compound; case; theory; minimum O-Mo distance [Å]; q_Bader(O solute) [e]; Voronoi volume of the O solute [Å^3]
bcc Mo bicrystal containing interstitial O at an asymmetric Σ75 boundary, (3 -4 0)∥(2 -11 10), misoriented by 52.2°; site no. 119 of 142 in order of increasing energy from a machine-learning potential, 0.67 solutes per nm²; DFT (r2SCAN); 1.99; -1.25; 11.2